{"formula": "Pt3Au", "sg": "R-3m", "xc": "r2SCAN", "formation enthalpy [eV atom⁻¹]": 0.0}
{"formula": "calcium zinc phosphide CaZnP₁₄", "sg": "Pnma, No. 62", "xc": "r2SCAN", "average QTAIM atomic volume of Ca [Å3]": 15.3, "average QTAIM atomic volume of Zn [Å3]": 14.9, "average QTAIM atomic volume of P [Å3]": 21.2}
{"formula": "C₄H₈N₁₀O₆", "sg": "P-1, No. 2", "xc": "r2SCAN+rVV10 shifted to the HSE06 gap", "refractive index at 589 nm in a direction 27° from the b axis": 1.66, "n (λ = 589 nm, E at 32° to a)": 1.97, "n(589 nm) at 20° from c": 2.06}
{"formula": "copper osmium fluoride CuOsF₇", "sg": "Imma, No. 74", "xc": "r2SCAN+U", "absolute local spin moment on Cu including SOC [Bohr magnetons]": 0.79, "absolute local spin moment on Os including SOC [Bohr magnetons]": 1.32}
{"formula": "Hf₃NiPd₂GaAl₂", "sg": "Amm2, No. 38", "xc": "r2SCAN", "DOS at EF with SOC [per eV per atom]": 0.24}
{"formula": "K2TlAcO4", "sg": "P2/m", "xc": "r2SCAN", "number of electrons in occupied 3p states per K atom": 5.9, "occupied K 3p band centre relative to the VBM [eV]": -12.55, "number of electrons in occupied 6s states per Tl atom": 0.9, "occupied Tl 6s band centre relative to the VBM [eV]": -4.98, "number of electrons in occupied 6p states per Tl atom": 0.7, "occupied Tl 6p band centre relative to the VBM [eV]": -2.17}
{"formula": "yttrium rhodium iridium boride Y₂Rh₂Ir₃B₄", "sg": "Fmmm, No. 69", "xc": "r2SCAN", "ωp [eV]": 3.06, "Fermi-surface rms average of vF [×10⁵ m/s]": 4.20, "ρ0 × λ [×10⁻¹⁶ Ω m²]": 23.9, "lowest Drude plasma frequency [eV]": 2.60, "maximum plasma energy ħω_p [eV]": 3.79, "best-axis ρλ [×10⁻¹⁶ Ω m²]": 16.7}
{"formula": "CmBS₃", "sg": "Pna2₁, No. 33", "xc": "r2SCAN shifted to the HSE06 gap", "optical absorption edge at 1 μm⁻¹ (direct transitions only) [eV]": 3.35, "calculated E_onset − Eg [eV]": 0.09, "optical absorption edge at 10 μm⁻¹ (direct transitions only) [eV]": 3.60, "linear absorption coefficient (direct transitions, 589 nm) [per μm]": 0.00, "maximum theoretical PV efficiency for a 0.5-micrometer-thick absorber (direct absorption only) [%]": 1.9}
{"formula": "Sr8AuN4", "sg": "R-3m", "xc": "r2SCAN+rVV10", "DOS at EF with SOC [per eV per atom]": 0.25}
{"formula": "Ag₃Mg₂SbO₆", "sg": "P3₁12, No. 151", "xc": "GW (G0W0@r2SCAN)", "calculated band gap [eV]": 2.6}
{"formula": "Bi2FeTiO6", "sg": "Pm", "xc": "r2SCAN+U shifted to the HSE06 gap", "n (λ = 589 nm, E at 12° to a)": 2.42, "refractive index for 589 nm light polarised parallel to the b-axis": 2.48, "n(589 nm) at 13° from c": 2.50}
{"formula": "Cr3O(PO4)3", "sg": "P21/m", "xc": "r2SCAN+U", "P–O nearest-neighbor distance [Å]": 1.51, "Cr–O nearest-neighbor distance [Å]": 1.76}